First-principles data

formula, symmetry, method, result
YMg2In, F-43m, DFT (r2SCAN), unscreened plasma energy of the conduction electrons 3.35 eV; position of the lowest plasmon resonance 11.63 eV; solar absorptance of an opaque sample 38 %; visible light transmission (VLT) through a 10 nm film 14 %; average interband ε₂ between 800 and 2500 nm 47
Na6CoBr8, R-3m, hybrid DFT (HSE06), calculated VBM–CBM gap 4.00 eV
Rh2MnIn, P4/mmm, DFT (r2SCAN), shortest Rh–In bond length 2.71 Å; shortest Rh–Mn bond length 2.71 Å
Co2Zr2Si, "Cmmm, No. 65", DFT (r2SCAN), mean atomic volume 16.0 Å³/atom
Mn6VGe, "P4/mmm, No. 123", r²SCAN+SOC, orbital moment per V atom (M ∥ c) -0.023 μ_B; orbital moment per V atom (M ∥ a) -0.023 μ_B
Mn2CuSr4O9, "P1, No. 1", hybrid DFT (HSE06), maximum magnitude of the atomic-sphere moment μ(Mn) 2.57 μ_B; maximum magnitude of the atomic-sphere moment μ(Cu) 0.69 μ_B
CuCsF3, "I4/mcm, No. 140", r²SCAN+U, largest on-site spin moment (sphere-integrated) 0.76 μ_B; energy of the lowest competing magnetic order relative to the lowest altermagnetic order -2.6 meV per magnetic atom
PaRbCs2O4, "P2/m, No. 10", DFT (r2SCAN), electron occupation of the 5f subshell per protactinium atom 1.5; centre of gravity of the occupied Pa 5f states with respect to the top of the valence band -1.32 eV; electron occupation of the 2p subshell per oxygen atom 4.9; centre of gravity of the occupied O 2p states with respect to the top of the valence band -1.63 eV
Y4Si2O7S3, "I41/amd, No. 141", DFT (r2SCAN), me* in the ab plane 2.0 m0; c-axis electron effective mass 1.1 m0
wolframite-type TaScO4, "P2/c, No. 13", r²SCAN shifted to the HSE06 gap, "n (E ∥ b, λ = 589 nm) 2.08; refractive index at 37° from [001] at a wavelength of 589 nm 2.13; refractive index at 589 nm for light polarized at 38° to a 2.16"
Cu3Au2Ga, Cmmm, DFT (r2SCAN), free-carrier plasma frequency 7.59 eV; √⟨v_F²⟩ 10.4 ×10⁵ m/s; product of resistivity and mean free path 9.06 ×10⁻¹⁶ Ω m²; smallest intraband plasma frequency 7.39 eV; largest intraband plasma frequency 7.82 eV; product of resistivity and electron mean free path along the most favourable axis 8.42 ×10⁻¹⁶ Ω m²
SrLi2SiTe4, "I-42m, No. 121", hybrid DFT (HSE06), calculated VBM–CBM gap 1.26 eV